[a dielectric-dependent hybrid + SOC] β-Al0.75Ga1.25O3/β-Al1.25Ga0.75O3 on β-Al0.25Ga1.75O3(−201): conduction band offset ΔEc (positive if lower in β-Al0.75Ga1.25O3) = 0.465 eV, calculated bandgap of β-Al0.75Ga1.25O3 = 5.82 eV, calculated bandgap of β-Al1.25Ga0.75O3 = 6.44 eV
[r²SCAN+rVV10] Pm-3m CoAl(110) on F-43m ZnS(110): shortest distance across the interface = 2.29 Å, interface dipole potential = 1.16 eV
[r²SCAN+rVV10 with HSE06 band edges] F-43m ZnS(110)/F-43m GaP(110): valence band offset ΔEv (positive if lower in GaP) = -1.09 eV, conduction band offset ΔEc (positive if lower in GaP) = 0.0994 eV [lab value: the interface of ZnS with GaP: valence band offset = 0.83 eV (GaP's edge is the higher)]
[HSE06 + SOC] Si0.125Ge0.875/Si0.15625Ge0.84375 on Si0.375Ge0.625(001): conduction band offset ΔEc (positive if lower in Si0.125Ge0.875) = -0.0139 eV, valence band offset ΔEv (positive if lower in Si0.15625Ge0.84375) = 0.0332 eV, calculated bandgap of Si0.125Ge0.875 = 0.834 eV, calculated bandgap of Si0.15625Ge0.84375 = 0.853 eV
[HSE06 + SOC] GaAs0.0625Sb0.9375/In0.0625Al0.9375As on In0.49Ga0.51As(001): conduction band offset ΔEc (positive if lower in GaAs0.0625Sb0.9375) = -0.218 eV, valence band offset ΔEv (positive if lower in In0.0625Al0.9375As) = 1.25 eV, calculated bandgap of GaAs0.0625Sb0.9375 = 0.667 eV, calculated bandgap of In0.0625Al0.9375As = 1.70 eV
[r²SCAN+rVV10] Fm-3m BaS(100)/P-3m1 Ag2BaS2(0001): work of interfacial separation = 0.786 J m-2, shortest distance across the interface = 2.46 Å, interface dipole potential = -1.19 eV
[r²SCAN+rVV10] P21/c Pd7Se2(10-1)/P42/mnm MgSb2O6(001): shortest distance across the interface = 1.82 Å, interface dipole potential = -1.21 eV
[r²SCAN+rVV10] Fm-3m NaCl(110)/Pmc21 ScAlN2(010) [wurtzite (10-10)], coincidence cell 2: work of interfacial separation = 0.760 J m-2, shortest distance across the interface = 2.33 Å, interface dipole potential = -0.289 eV